First-principles data

crystal, space group, system, functional, remark, net moment [μB/atom], measured
Fe2PdPtNi4B4, Amm2, -, r2SCAN+rVV10, -, 0.47, -
MoRuNiAl, F-43m, -, DFT-r2SCAN, -, 0.34, -
Co7Ge, Fm-3m, -, DFT (LDA), -, 0.00, -
Cr2InGaO6, Pm, -, N12-SX, -, 0.60, -
Cu3Au-type Pt3Cr, -, -, DFT-PBEsol, -, 0.66, "saturation moment per atom 0.545 μB (Cu3Au type, 0 K, ordered state)"
MoV3S5Se3, P3m1, on the lattice of W3MoS5Se3, HISS, -, 0.25, -
CrLi2OBr5, Cm, -, TM, -, 0.11, -
MnGaSn, I4mm, +1.5% biaxial strain in the (001) plane, DFT-r2SCAN, -, 0.00, -
ScZrMn4, F-43m, -, AM05, -, 0.31, -
Co2MnMg, P4/mmm, -1.5% biaxial strain in the (001) plane, TM, -, 0.86, -
Cu4FeS4, I-42m, at 4.5 GPa, WC, -, 0.44, -
MnCoCaGe2, I-4m2, +0.5% biaxial strain in the (001) plane, DFT (LDA), -, 0.43, -
Ni2SrBaO6, Fm-3m, -, rev-vdW-DF2+SOC, doubtful, 0.20, -
AlSnMn, P4_2/mmc, on the lattice of MnGaAl, DFT-HSE06, -, 0.95, -
Pd3Co, P4/mmm, +2% biaxial strain in the (001) plane, DFT (LDA), -, 0.72, unstrained Pd3Co (phase not stated): saturation moment per atom 0.84 μB
GaCr3, Fm-3m, -, DFT (LDA), -, 0.70, -
AuFe2C, C2/m, -, DFT (LDA), -, 0.84, -
AlCu2Mn Heusler alloy, -, -, r2SCAN+SOC, -, 0.96, "saturation moment per atom 1 μB (L2_1 (Heusler), approximate, per Mn atom, fully ordered, extrapolated to 0 K)"
RuSrBa2O6, I4/m, -, PBEsol+SOC, not the ground state, 0.20, -
PbVO2, R-3m, +1% uniaxial strain along [11-20], DFT-PBEsol, -, 0.45, -
Ir2VTaO8, Immm, -, TM, -, 0.07, -
CeIrSi3, I4mm, -, LDA (VWN), doubtful, 0.03, -
MoNa2Br6, R-3, -3% uniaxial strain along [11-20], DFT (LDA), -, 0.22, -
Ga2NiFe5, I4/mmm, -3% biaxial strain in the (100) plane, DFT-PBEsol, -, 1.41, -
CuMoVTa, F-43m, -, PBEsol+SOC, -, 0.10, -
VCo, Pm-3m, -, BLYP, -, 0.97, -
Co4N, Pm-3m, -, rSCAN, -, 1.35, -
YMoGa, P4/nmm, -, DFT-HSE06, -, 0.21, -
Sn4Mn, Im-3m, -, DFT-r2SCAN, -, 0.75, -
PdNi2Al, P4/mmm, -1.5% uniaxial strain along [001], DFT-PBEsol, -, 0.16, -
FeGeN2, P6_3/mmc, -, DFT (LDA), -, 0.42, -
RuCaBa2O6, I4/m, -, DFT (LDA), not the ground state, 0.15, -